{"formula": "bare Mo(110) versus amorphous Si3N4 with 4.3 NH2 and 4.3 NH per nm²", "case": "initial uptake of MoOF4 after the inhibitor (dimethylamino)trimethylsilane (100 Pa; a layer with a one-molecule gap in each cell wherever it stays), precursor at 10 Pa", "xc": "transition-state theory on r²SCAN+rVV10 (no better than guessing on published processes)", "remark": "this method missed its lab check on sticking probabilities; first steps on ideal surfaces, not a film's selectivity; one patch of a glass that a learned potential made; the slab has a lower form; this approach missed its lab check on selectivity; uptake on Mo(110) may be too high", "log10 of the ratio of the uptake rate on Mo(110) to that on Si3N4 at 250 °C": 0.0, "log10 of the ratio of the uptake rate on Mo(110) to that on Si3N4 at 400 °C": 0.0, "log10 of the ratio of the uptake rate on Mo(110) to that on Si3N4 at 550 °C": 0.1}